Compound & Symmetry & System & Theory & Remark & Result \\
\hline
TiCl4 on an otherwise clean Au(111) surface & - & molecularly adsorbed at 0.86 per nm² & r²SCAN+rVV10 & the real surface's reconstruction is left out & Q_Bader(adsorbate), net -0.06 e; work function change upon adsorption -0.20 eV \\
alpha-quartz SiO2 & - & Os_Si center, charge +1, spin 1/2, about C2 symmetry, nucleus: O with 1 Si at 1.67 Å and 1 Os at 1.83 Å, 1.83 Å from the atom with the most spin, mean of 2 alike & PBEsol on HSE06 geometries & - & isotropic hyperfine parameter a for ¹⁷O -4.96 MHz; anisotropic part b of the ¹⁷O hyperfine interaction (A∥ = a_iso + 2b) -17.3 MHz; oxygen-17 quadrupole coupling constant (QCC) -6.15 MHz; Voronoi atomic spin population ρ 0.103 electrons \\
orthorhombic HfO2 & Pca2_1 & Pd_Hf center & hybrid DFT (HSE06) & the carriers may be the host's own; a charge may not be stable & q_max (stable charge states) 2 e \\
wurtzite GaN co-doped with Ca (8.33% of cation sites) and Si (8.33% of cation sites) & - & (0001) film, biaxial strain ε = -2%, one quasi-random cation arrangement in a Ga40Ca4Si4N48 cell & DFT (LDA) & not checked against measurements & cell parameter a 3.113 Å; lattice parameter c 5.238 Å \\
an isolated pair of neutral Au and Bi atoms & - & lowest electronic state found, relative to the separate atoms & scalar-relativistic r²SCAN & not checked against measurements & interaction energy at a separation of 1 Å 411.0 eV; interaction energy at a separation of 1.1 Å 264.1 eV \\
4H-SiC & - & B_Si-As_Si, most stable configuration of each charge state & hybrid DFT (HSE06) & not checked against measurements & ΔEf (q = 0) at a hydrostatic volume change ΔV/V0 = -1.5% -104 meV; ΔEf (q = 0) at a hydrostatic volume change ΔV/V0 = +1.5% 100 meV; formation enthalpy change of the defect in charge state 0 with -2% equibiaxial strain in the (001) plane -271 meV; formation enthalpy change of the defect in charge state 0 with +2% equibiaxial strain in the (001) plane 232 meV; ΔE_form (-1% strain, uniaxial stress ∥ [100], q = 0, most stable orientation) -52 meV; ΔE_form (+1% strain, uniaxial stress ∥ [100], q = 0, most stable orientation) 48 meV \\
amorphous indium gallium zinc oxide with an atomic ratio of In:Ga:Zn = 2:2:1 & - & Ga atom (neighbours O at 1.80, 1.91, 2.02, 2.03 and 2.04 Å; nearest metal Ga at 2.82 Å; 3.0 Å from the defect) at interstitial H (charge 0; as H on metal; nearest metals Zn at 2.0 Å, Zn at 2.1 Å, Ga at 2.8 Å, Zn at 2.9 Å and Ga at 3.0 Å) & LAK on r²SCAN geometries & a learned potential made the glass; this form is never the stable one in HSE06 & s-projected atomic spin population (PAW sphere) -0.002 electrons; p component of the local spin magnetization in the PAW sphere -0.001 electrons; spin-up minus spin-down d occupation in the atom's PAW sphere 0.001 electrons \\
a-InGaZnO4 & - & O atom (bonded to 1 In, 2 Ga and 1 Zn; 2.65 Å from the defect) at an O vacancy holding two H (charge +2; as one H on metal and a hydroxyl; the missing O was bonded to 3 In and 1 Zn; nearest metals Zn at 1.7 Å, In at 2.2 Å, In at 2.3 Å, In at 2.5 Å and Zn at 3.0 Å) & DFT (r2SCAN) & not checked against measurements; a learned potential made the glass; without the cell's charged background, about 0.2 eV higher per unit of positive charge; with the core hole its sign may differ & O 1s binding energy shift in the initial-state approximation, relative to the O mean in the pristine film 0.62 eV; initial-state contribution to the O 1s binding energy shift, referenced to the same atom with no defect present 0.17 eV \\
wurtzite BeO & P6_3mc & W_i center & DD-RSH-CAM & this charge state isn't settled & r_min(W–O), charge state q = +6 1.81 Å; r_min(W–O), charge state q = +5 1.79 Å; r_min(W–O), charge state q = +4 1.91 Å; r_min(W–O), charge state q = +3 1.98 Å; r_min(W–O), charge state q = +2 2.03 Å; r_min(W–O), charge state q = +1 2.07 Å \\
a-Si3N4 slab terminated by NH2 (4.3 nm⁻²) and NH (4.3 nm⁻²) & - & Mo(CO)6 adsorbed on a full inhibitor layer of butanoic acid (bound by nPrCOOH + NH2* → C4H7O2* + NH3; 4.3 per nm²), less one molecule per cell,, A = 1.16 nm², P = 10 Pa & transition-state theory on r²SCAN+rVV10 & not checked against measurements; one patch of a glass that a learned potential made; the slab has a lower form; with estimated vibrations & log10(θ) at adsorption-desorption equilibrium for the intact molecule, 250 °C, reactions ignored -7.1 \\
surface reaction CH3CH2C(O)CCCHCHC_ads → CH3CH2C(C)O_ads + CCHCHC_ads over Mo(321) & - & - & rev-vdW-DF2 & - & length of the breaking C-C bond at the TS 1.92 Å; transition-state imaginary-mode wavenumber with immobile slab atoms, sign dropped 418 1/cm; net QTAIM charge on the adsorbate in the transition state -3.15 e; ZPE correction to the forward barrier -0.05 eV \\
In-Ga-O in the amorphous phase (In:Ga at. ratio 1:2) & - & Ga atom (bonded to 5 O; 3.48 Å from the defect) at an O vacancy holding two H (charge +2; as one H on metal and a hydroxyl; the missing O was bonded to 1 In and 2 Ga; nearest metals Ga at 1.8 Å, In at 2.1 Å, Ga at 2.2 Å, In at 3.3 Å and Ga at 3.6 Å) & HSE06 on r²SCAN geometries & such values missed their lab check; a learned potential made the glass; the structure isn't a minimum in HSE06 & ⁷¹Ga NMR quadrupolar coupling parameter C_Q -10.8 MHz \\
adsorption structure of Si2H6 on bare, non-hydroxylated β-Ga2O3(010) & - & coverage 0.73 per nm², reacted: split into Si2H5 (on O) and H (on Ga), 1 Si-H bond opened & HSE06-D3//r²SCAN+rVV10 & not checked against measurements; the surface is metastable, as it has a lower form; other products may be lower & energy of reactive adsorption from the gas phase, negative for exothermic adsorption -2.77 eV \\
TiN(100) slab, initially bare, with Cl surface coverage of 2.8 atoms per square nanometre & - & removal of one surface atom as TiCl(g), surface area of 0.71 nm² per cell & RPBE//r²SCAN+rVV10 & not checked against measurements; an upper bound & minimum removal energy over the sites sampled, any ligands coming from the surface 6.72 eV \\
bare α-Al2O3(0001) slab & - & ordered monolayer of the amine C6H7N (R-NH2 → RNH2*, R = phenyl), 2.56 × 10¹⁴ molecules/cm², 1 per cell & r²SCAN+rVV10 on rev-vdW-DF2 geometries & not checked against measurements & reaction energy per molecule relative to the uncoated surface and gas-phase molecules (negative = favorable) -2.03 eV \\
diamond cubic Si & Fd-3m & Pt_Si-B_Si, charge +1, C3v symmetry, atom: the defect's B, with 3 Si and 1 Pt as neighbours & DFT (r2SCAN) & - & Einstein frequency along the stiffest axis (all other atoms fixed) 549 1/cm; single-atom vibrational frequency along the axis of intermediate stiffness with all other atoms frozen 541 1/cm; lowest principal Einstein frequency of the atom with the rest of the lattice held fixed 445 1/cm \\
InGaZnO4 (space group R3m) doped with 3.1×10²¹ cm⁻³ Sc on 25% of the Zn sites & - & host crystal with unmixed Ga and Zn layers at its undoped r2SCAN lattice constants, regularly spaced neutral dopants, without spin-orbit effects & TASK on r²SCAN geometries & not checked against measurements & free-electron density normalized to the dopant density (n/N_dop) 1 \\
HfNi3 & P63/mmc & r2SCAN structure & r²SCAN + SOC + Boltzmann transport with a constant mean free path & not checked against measurements & orbital MR (B ⊥ I, Bλ = 100 T nm, three-axis average) 1.6 %; orbital MR (B ⊥ I, Bλ = 1000 T nm, three-axis average) 59 %; orbital Δρ∥/ρ0 averaged over three axes at Bℓ = 100 T·nm 0.33 %; orbital Δρ∥/ρ0 averaged over three axes at Bℓ = 1000 T·nm 6.5 % \\
the gas-phase dissociation TiCl2(OH)2 → TiCl2(OH) + OH & - & - & ωB97M-V//ωB97X-D3(BJ) & not checked against measurements & BDE at 0 K 4.21 eV \\
isolated system of one neutral potassium atom and one neutral rhenium atom & - & energies in the center-of-mass system, collision at zero impact parameter, lowest state found & scalar-relativistic r²SCAN & not checked against measurements; lacks spin-orbit coupling, which matters here & r_min(E = 1 eV) 2.252 Å; r_min(E = 3 eV) 1.974 Å; r_min(E = 10 eV) 1.633 Å; r_min(E = 30 eV) 1.369 Å; r_min(E = 100 eV) 1.079 Å \\
tetragonal RhGa3 & P4_2/mnm & r2SCAN-relaxed structure & r²SCAN + SOC + Boltzmann transport with a constant mean free path & not checked against measurements & orbital MR (B ⊥ I, Bλ = 100 T nm, three-axis average) 2.6 %; orbital MR (B ⊥ I, Bλ = 1000 T nm, three-axis average) 89 %; orbital Δρ∥/ρ0 averaged over three axes at Bℓ = 100 T·nm 0.81 %; orbital Δρ∥/ρ0 averaged over three axes at Bℓ = 1000 T·nm 14 % \\
(2×2)-O_hcp/Ru(0001) at θ_O = 0.25 & - & C atom (bonded to 2 H, O and C) of intact adsorbed EtOH, adsorbed at an areal density of 0.99/nm² & RPBE ΔSCF on r²SCAN+rVV10 geometries & not checked against measurements & core-level C 1s binding-energy shift (relative to C bonded to 2 H, O and C in gaseous EtOH, after adding the adsorbate-free surface's work function) -0.84 eV \\
amorphous Si46N32C26H28 (SiCN:H, [H] = 21 at.%) & - & reaction Si-C + NH3 → Si-NH2 + H-C of one molecule with one Si-C bond, for one 1.91 Å Si–C bond selected for low product energy, attacked Si coordinated by 2 N and 2 C, leaving C by 1 H and 3 Si, at 84°, 114° and 122° to the breaking bond & PBE0-D3(BJ) on r²SCAN+rVV10 geometries & the glass is a bond-switching model; this glass's gap and easiest reactions may be those of defects & calculated Γ-point band gap of the cell before the molecule is introduced 3.19 eV; calculated supercell band gap at Γ with the unreacted molecule nearby 3.10 eV; calculated electronic gap of the cell at k = 0 in the transition state (TS) 2.77 eV; calculated supercell band gap at Γ in the product state 3.33 eV \\
Si:Hf0.5Zr0.5O2 in the antipolar Pbca phase, 6.25 cation% Si & - & coherent with the (111) plane of the polar phase at +2% biaxial strain, in its own most stable orientation, one SQS supercell (Hf15Zr15Si2O64) & r²SCAN+rVV10 & - & cell volume per cation 33.87 Å3; average in-plane normal stress, (σ1 + σ2)/2, tension positive 8.3 GPa \\
gaseous NbBr3 & - & name: niobium tribromide & binary-encounter-Bethe (BEB) theory on Hartree-Fock orbitals with an ωB97M-V threshold & not checked against measurements; Hartree-Fock's electronic state may differ from DFT's & peak electron-impact total ionization cross section (TICS) 15.7 Å²; electron energy E_max at peak ionization cross section 64 eV \\
slab model of the orthorhombic Pbcn ZrO2 (011) surface (free-standing, 5 cation layers) & - & indexing cell: 5.0 × 5.6 × 5.2 Å, adsorbates: none & HSE06 on r²SCAN+rVV10 geometries & this method missed its lab check; the Pbcn crystal isn't quite a minimum; it may have no barrier to the lower form; only metastable; the k-mesh can miss a band edge & E_vac − E_VBM(bulk) averaged over both surfaces 7.37 eV \\
AlN & P63mc & ordered alloy with Y on 1 of 6 Al sites, wurtzite structure, neutral Al5YN6 cell of symmetry P31m, in tension along [0001], other stresses relaxed & DFT (r2SCAN) & - & transverse strain ε⊥ orthogonal to [2-1-10] and the load under an applied tensile strain of 1% -0.2 %; transverse strain ε⊥ orthogonal to [2-1-10] and the load under an applied tensile strain of 2.5% -0.5 %; transverse strain ε⊥ orthogonal to [2-1-10] and the load under an applied tensile strain of 5% -1.0 %; transverse strain ε⊥ orthogonal to [2-1-10] and the load under an applied tensile strain of 7.5% -1.4 %; transverse strain ε⊥ orthogonal to [2-1-10] and the load under an applied tensile strain of 10% -1.7 %; transverse strain ε⊥ orthogonal to [2-1-10] and the load under an applied tensile strain of 12.5% -2.0 % \\
TiO2 (rutile) & - & P42/mnm film in (101) orientation, strained 0% along both in-plane directions & r²SCAN+rVV10 & not checked against measurements & O weight at the valence band maximum (VBM) 0.97; Ti-projected weight of the conduction band edge 0.96 \\
H interstitial in 2:1:2 (In:Ga:Zn) amorphous In-Ga-Zn oxide & - & average over samples & DD-PBE0 & a learned potential made the glass; not checked against measurements; some of its traps are shallow in r2SCAN, and may ionise in a larger cell & Ec − E(+1/-1), lowest-energy site for each charge state -0.41 eV \\
SiO2 on the (001) surface of Si0.75Ge0.25 constrained in plane to the silicon lattice & - & added F atom (bonded to 2 Si at 1.67 to 2.02 Å with an angle of 134°; 1.9 Å into the amorphous SiO2 from the interface) at an O vacancy with added F (charge +1; 1.8 Å into the amorphous SiO2 from the interface) in a stack & r²SCAN ΔSCF on HSE06 geometries & atoms' shifts narrowly missed their lab check; one small model of the interface; the alloy is an ordered stand-in & E_VBM(Si0.75Ge0.25) − ECL(F 1s), calibrated to one measured line 688.47 eV \\
clean CoSi2(111) with the surface stacking sequence Si/Co/Si & - & surface Co atom (bonded to 7 Si, and to Ti of the adsorbate; 0.6 Å below the adsorbate-free surface's top heavy atom) beside intact adsorbed Ti(NMe2)4, adsorbed at an areal density of 0.91/nm² & r²SCAN ΔSCF on r²SCAN+rVV10 geometries & its lab check passed, but had no case like this & ΔEB(Co 2p3/2) relative to the substrate line -0.19 eV; ΔBE_initial(Co 2p3/2) vs. substrate peak -0.11 eV; screening component of the substrate-referenced cobalt 2p3/2 binding-energy shift -0.08 eV \\
fragmentation pathway [MoO2Cl(OH)]⁺ → MoO2(OH) + [Cl]⁺ (gas phase) & - & - & ωB97M-V//ωB97X-D3(BJ) & not checked against measurements & 0 K dissociation energy 5.91 eV \\